| Crystal | System | Theory | Remark | Stiffness matrix element C44 [GPa] | Stiffness matrix element C55 [GPa] | Stiffness matrix element C66 [GPa] |
|---|---|---|---|---|---|---|
| polar orthorhombic Hf₀.₅Zr₀.₅O₂ (space group Pca2_1) with 6.25% of the cations replaced by Sr and 12.5% by Ta | zero external stress, one Hf₁₃Zr₁₃Ta₄Sr₂O₆₄ SQS supercell, one domain, index 1 for the long axis and 3 for the polar axis, pointing along P relative to fluorite | DFT (r2SCAN) | not checked against measurements | 79 | 67 | 104 |